DFT results

Task: estimate the LDA result for Hf0.5Zr0.5O2:(Sc,W) in the polar Pca2₁ phase, on 6.25% and 3.12% of cation sites respectively (stress-free, one quasi-random Zr15Hf14Sc2WO64 cell, uniform polarization reversal with the polar and spacer layers swapping roles) (remark: not checked against measurements).
Answer: energy of the reversed state relative to the start, with the dopants left in place 0.8 meV per formula unit and spontaneous polarization (half the charge switched along c) 56.4 μC/cm²

Q: What does r2SCAN give for HfO2:(Ca,Mo) in the polar Pca2₁ phase, on 3.12% and 3.12% of cation sites respectively (stress-free, one quasi-random Hf30CaMoO64 cell, uniform polarization reversal with the polar and spacer layers swapping roles) (remark: not checked against measurements)?
A: The energy of the reversed state relative to the start, with the dopants left in place is 0.7 meV per formula unit and the spontaneous polarization (half the charge switched along c) is 50.9 μC/cm².